Calculated properties

At the r²SCAN on r²SCAN+rVV10 geometries level, an N atom (bonded to 2 C and Zr; one of 3 alike) of intact adsorbed Zr(NMe2)4 on amorphous SiO2 surface with OH at an areal density of 4.1 nm⁻² (coverage 0.69 per nm²) (remark: one small patch, and a learned potential made the glass; the surface is metastable, as it has a lower form; at best metastable, as a reacted form is lower) shows a net Bader charge of the nitrogen atom in the ground state of -1.27 e, a N Bader charge (core-hole state, incl. hole charge) of -1.21 e, a gain in QTAIM electron population of the adsorbate due to the core hole (exaggerates the charge transfer) of 0.08 and a range of initial-state N 1s core-level shifts among like atoms (max − min) of 0.13 eV.
According to r²SCAN ΔSCF on r²SCAN+rVV10 geometries, a surface Hf atom (bonded to 5 O, and to F of the adsorbate; 1.0 Å below the adsorbate-free surface's top heavy atom) beside the adsorbed product of the step MoF6 → MoF5* + F* on clean monoclinic HfO2(-111) surface (coverage 0.76 per nm²) (remark: its lab check passed, but had no case like this; its calibration, in a metal, may not carry over; the product may have lower forms; less sure for a transition metal in a compound) has a Hf 4f7/2 core ionization energy (relative to the vacuum level of the surface with no adsorbate, calibrated using one experimental peak) of 22.12 eV.
At the optB88-vdW//rev-vdW-DF2 level, the reaction Ru(Me-amd)2(CO)2(g) + SiCl4(g) → RuSi(s) + 2 CH3NCCH2(g) + 1/4 C2H4(g) + 3/2 HCN(g) + 2 CO(g) + 4 HCl(g) + 1/2 NH3(g) (Me-amd: N,N'-dimethylacetamidinate) (remark: this method missed its lab check, putting depositions too far uphill) shows an E_elec(products) − E_elec(reactants) of 9.97 eV, a free energy of reaction, ΔGr, at 200 °C and a partial pressure of 1 bar for each gas of 3.18 eV, a free energy of reaction, ΔGr, at 300 °C and a partial pressure of 1 bar for each gas of 1.95 eV and a free energy of reaction, ΔGr, at 400 °C and a partial pressure of 1 bar for each gas of 0.72 eV.
At the LAK on r²SCAN geometries level, a Ga atom (bonded to 4 O; 3.92 Å from the defect) at an O vacancy holding one H (charge -1; as H on metal; the missing O was bonded to 1 In, 1 Ga and 1 Zn; nearest metals Ga at 1.4 Å, In at 1.7 Å, Zn at 2.2 Å, Zn at 3.3 Å and In at 3.5 Å) in amorphous InGaZnO4 (remark: such values missed their lab check; a learned potential made the glass; metals trap two of the electrons, and in HSE06 such forms are almost never as stable as charge +1) shows a C_Q (e²qQ/h) of ⁷¹Ga of 22.0 MHz.